DFT results

| Compound | System | Theory | Remark | Initial-state O 1s binding energy relative to the average for oxygen in the defect-free film [eV] | O 1s BE shift (initial state only, same atom, defective minus pristine) [eV] |
|---|---|---|---|---|---|
| low-density amorphous InGaZnO4 (5.24 g/cm³) | O atom (bonded to 2 In and 1 Zn; 3.68 Å from the defect) at an O vacancy holding one H (charge -1; as H on metal; the missing O was bonded to 2 Ga and 1 Zn; nearest metals Ga at 1.4 Å, Ga at 1.4 Å, Zn at 1.9 Å, Ga at 3.8 Å and In at 3.8 Å) | r²SCAN | not checked against measurements; a learned potential made the glass; metals trap two of the electrons, and in HSE06 such forms are almost never as stable as charge +1; without the cell's charged background, about 0.2 eV higher per unit of positive charge; with the core hole its sign may differ | -0.23 | -0.01 |
| non-crystalline In-Ga oxide of metal composition In:Ga = 3:1 | O atom (bonded to 3 In; to 4 In without the defect; 2.05 Å from the defect) at an O vacancy (charge 0; the missing O was bonded to 4 In; nearest metals In at 1.8 Å, In at 2.2 Å, In at 2.3 Å, In at 2.4 Å and Ga at 3.6 Å) | r²SCAN | not checked against measurements; a learned potential made the glass; with the core hole its sign may differ | -0.03 | 0.27 |
| amorphous mixed oxide of indium, gallium and zinc in the atomic proportions 2:1:1 | O atom (bonded to 3 In and 1 Ga; 2.76 Å from the defect) at interstitial H (charge +1; as a hydroxyl; nearest metals In at 2.6 Å, In at 2.8 Å, In at 2.8 Å, In at 3.0 Å and Ga at 3.1 Å) | r²SCAN | not checked against measurements; a learned potential made the glass; without the cell's charged background, about 0.2 eV higher per unit of positive charge; with the core hole its sign may differ | 0.20 | 0.02 |
| amorphous mixed oxide of indium, gallium and zinc in the atomic proportions 5:1:3 | O atom (bonded to 3 In; 3.80 Å from the defect) at an O vacancy (charge 0; the missing O was bonded to 3 In; nearest metals In at 2.0 Å, Zn at 2.2 Å, In at 2.4 Å, In at 2.5 Å and In at 2.9 Å) | r²SCAN | not checked against measurements; a learned potential made the glass; the structure isn't a minimum in HSE06; it may ionize in a larger cell; with the core hole its sign may differ | 0.00 | 0.10 |
| amorphous mixed oxide of indium, gallium and zinc in the atomic proportions 5:1:6 | O atom (bonded to 2 In and 2 Zn; 3.10 Å from the defect) at interstitial H (charge -1; as a hydroxyl; nearest metals Zn at 2.4 Å, Zn at 2.5 Å, In at 2.7 Å, Zn at 2.9 Å and Zn at 3.3 Å) | r²SCAN | not checked against measurements; a learned potential made the glass; it may ionize in a larger cell; metals trap two of the electrons, and in HSE06 such forms are almost never as stable as charge +1; without the cell's charged background, about 0.2 eV higher per unit of positive charge; with the core hole its sign may differ | -0.15 | 0.07 |
| amorphous mixed oxide of indium, gallium and zinc in the atomic proportions 3:1:1 | O atom (bonded to 1 In and 3 Zn; 3.70 Å from the defect) at an O vacancy holding two H (charge 0; as two H on metals; the missing O was bonded to 2 In and 2 Zn; nearest metals Zn at 1.9 Å, In at 2.2 Å, Zn at 2.5 Å, In at 2.5 Å and Zn at 3.0 Å) | r²SCAN | not checked against measurements; a learned potential made the glass; with the core hole its sign may differ | -0.01 | -0.02 |
| non-crystalline In-Zn oxide of metal composition In:Zn = 1:1 | O atom (bonded to 3 In and 1 Zn; 3.67 Å from the defect) at interstitial H (charge +1; as a hydroxyl; nearest metals Zn at 2.5 Å, Zn at 2.6 Å, Zn at 2.6 Å, Zn at 2.7 Å and Zn at 2.7 Å) | r²SCAN | not checked against measurements; a learned potential made the glass; the structure isn't a minimum in HSE06; includes a lasting rearrangement of the glass; without the cell's charged background, about 0.2 eV higher per unit of positive charge; with the core hole its sign may differ | 0.16 | 0.14 |
| non-crystalline Ga-Zn oxide of metal composition Ga:Zn = 1:5 | O atom (neighbours Zn at 1.86 Å (which has 4 O), Zn at 1.87 Å (3 O), Zn at 1.95 Å (4 O); 2.81 Å from the defect) at an O vacancy holding two H (charge 0; as two H on metals; the missing O was bonded to 4 Zn; nearest metals Zn at 1.7 Å, Zn at 1.8 Å, Zn at 2.8 Å, Zn at 2.9 Å and Zn at 3.7 Å) | r²SCAN | not checked against measurements; a learned potential made the glass; with the core hole its sign may differ | -0.47 | -0.94 |